Simulation summary

| Formula | Functional | Remark | Electron barrier [eV] | Hole barrier [eV] | measured |
|---|---|---|---|---|---|
| Ti on CdS(0001) | r²SCAN with HSE06 band edges | this method failed a lab check: a barrier's change between two contacts on one III–V crystal; this method failed a lab check: a barrier's change between two nitrides or other such compounds on Si or Ge | -0.375 | 2.54 | Ti on CdS: Schottky barrier for electrons = 0.84 eV (300 K, n-type, highest reported value) |